{"compound": "clean Mo(110)", "system": "reaction [C4H12O3Si]* + Mo(CO)6 → [C4H12O3Si]Mo(CO)5* + CO at a full inhibitor layer of butyltrihydroxysilane (bound by Si(nBu)(OH)3 → SiC4H11O3* + ½ H2; 5.2 per nm²), less one molecule per cell,, cell footprint 1.54 nm², gas pressure set to 10 Pa", "method": "transition-state theory on r2SCAN+rVV10", "remark": "not checked against measurements; from a constrained structure, not a true saddle; the reference layer relaxed to a lower form; with estimated vibrations", "log10 of the prefactor of the reaction from the adsorbed state in s⁻¹ (250 °C)": 9.0, "log10 of the rate constant of the reaction from the adsorbed state in s⁻¹ (250 °C)": -36.7}
{"compound": "amorphous HfO2 with 6.7 OH per nm²", "system": "reaction C8H18O3P* + H2O → OctPO3H2 + OH* at a full inhibitor layer of octylphosphonic acid (bound by OctPO3H2 + OH* → PC8H17O3* + H* + H2O; 5.0 per nm²), 1.19 nm² cell", "method": "rev-vdW-DF2//r2SCAN+rVV10", "remark": "r2SCAN+rVV10 missed its lab check on layers' densities and losses; one patch of a glass that a learned potential made; other bonds change too", "reaction energy (from the separated reactants to the adsorbed products) [eV]": 0.17, "reaction energy (from the separated reactants to the separated products) [eV]": 1.44, "desorption energy of the gaseous product [eV]": 1.27}
{"compound": "clean Cu(111)", "system": "reaction Ru(EtCp)2 → C14H17Ru* + H* (by C-H scission; Ru(EtCp)2 = bis(ethylcyclopentadienyl)ruthenium) at a full inhibitor layer of 1-hexene (bound by BuCHCH2 → C6H11* + ½ H2; 2.7 per nm²), less one molecule per cell,, 1.48 nm² supercell", "method": "rev-vdW-DF2//r2SCAN+rVV10", "remark": "not checked against measurements", "reaction energy (from the separated reactants to the adsorbed products) [eV]": -0.50}
{"compound": "methylated amorphous SiO2 (a model of SiOCH), with 2.8 Si-CH3 and 1.4 OH per nm²", "system": "reaction O-H* + Ru(acac)2(CO)2 → O-Ru(acac)(CO)2* + Hacac (Ru(acac)2(CO)2 = bis(acetylacetonato)dicarbonylruthenium) at a full inhibitor layer of acetic acid (bound by AcOH + OH* → C2H3O2* + H2O; 0.7 per nm²), 1.45 nm² cell, gas at 10 Pa", "method": "transition-state theory on r2SCAN+rVV10", "remark": "not checked against measurements; crowded by its periodic images; from a constrained structure, not a true saddle; one patch of a glass that a learned potential made; the slab may have a lower form; the top may be a constrained point on the way into the layer; with estimated vibrations", "log10 of the net rate per site in s⁻¹, ignoring competing reactions (150 °C)": -16.1, "log10 of the net rate per site in s⁻¹, ignoring competing reactions (250 °C)": -13.6, "log10 of the net rate per site in s⁻¹, ignoring competing reactions (350 °C)": -11.9}